Calculated properties

[DFT-r2SCAN] Ca₂YGa₆(101̄0) surface (P6/mmm, No. 191), thickness t = 12.7 Å (remark: doubtful): electronic DOS in a window of about ±0.2 eV centered on the Fermi energy = 0.430 states/eV per atom
[HISS] MgZr₂Au₃, (101) surface slab, approximately 12 Å in thickness, {301}-oriented in the parent tetragonal frame, copper in place of the outermost gold: electronic DOS in a window of about ±0.2 eV centered on the Fermi energy = 0.595 states/eV per atom
[BEEF-vdW] TiPd₂ (I4/mmm, No. 139): electronic DOS in a window of about ±0.2 eV centered on the Fermi energy = 0.675 states/eV per atom, mean Fermi velocity ⟨vF⟩ = 3.245 10⁵ m/s
[HSEsol] GdAgSi(101̄0) surface (P6̄2m, No. 189), thickness t = 18.1 Å: electronic DOS in a window of about ±0.2 eV centered on the Fermi energy = 0.132 states/eV per atom, spin polarisation in the vicinity of the Fermi level = 33.34 %, largest single-site spin moment (m_max) = 7.104 Bohr magnetons
[DFT-PBEsol] Ag4CuS2 (R-3m): electronic DOS in a window of about ±0.2 eV centered on the Fermi energy = 0.303 states/eV per atom
[DFT-PBEsol] Y2Rh2Au (P4/mbm), (100) surface, 3.6 Å film (remark: doubtful): electronic DOS in a window of about ±0.2 eV centered on the Fermi energy = 0.625 states/eV per atom
[DFT-r2SCAN] MoNi₂Zn (P4/mmm, No. 123): electronic DOS in a window of about ±0.2 eV centered on the Fermi energy = 0.698 states/eV per atom, mean Fermi velocity ⟨vF⟩ = 3.646 10⁵ m/s
[r2SCAN+SOC] BaY₄In₅(110) surface (P4/mmm, No. 123), thickness t = 8.0 Å: electronic DOS in a window of about ±0.2 eV centered on the Fermi energy = 0.827 states/eV per atom
[r2SCAN+D3(BJ)] Nb₂CSSe (P3m1, No. 156), ultrathin sheet, number of layers: 2: electronic DOS in a window of about ±0.2 eV centered on the Fermi energy = 0.232 states/eV per atom
[DFT-HSE06] W₅Mo(110) surface (C2/m, No. 12), thickness t = 9.0 Å: electronic DOS in a window of about ±0.2 eV centered on the Fermi energy = 0.471 states/eV per atom
[DFT-r2SCAN] Mg₅Ga₄Al₄(100) surface (I4/m, No. 87), thickness t = 7.7 Å (remark: doubtful): electronic DOS in a window of about ±0.2 eV centered on the Fermi energy = 0.331 states/eV per atom
[DFT-HSE06] ZrPdSi (P-62m), (10-10) surface, 11.4 Å film: electronic DOS in a window of about ±0.2 eV centered on the Fermi energy = 0.394 states/eV per atom
[DFT-PBEsol] Ag₄ZnIn₂(100) surface (C2/m, No. 12), thickness t = 5.8 Å (remark: doubtful): electronic DOS in a window of about ±0.2 eV centered on the Fermi energy = 0.423 states/eV per atom
[vdW-DF3-opt1] MgRh₂In(110) surface (Fm3̄m, No. 225), thickness t = 4.4 Å (remark: doubtful): electronic DOS in a window of about ±0.2 eV centered on the Fermi energy = 1.228 states/eV per atom
[SG4] LuLaO₂(112̄0) surface (R3̄m, No. 166), thickness t = 10.1 Å: electronic DOS in a window of about ±0.2 eV centered on the Fermi energy = 0.461 states/eV per atom
[DFT-HSE06] InAuCuBi(112̄0) surface (P3m1, No. 156), thickness t = 6.5 Å: electronic DOS in a window of about ±0.2 eV centered on the Fermi energy = 0.439 states/eV per atom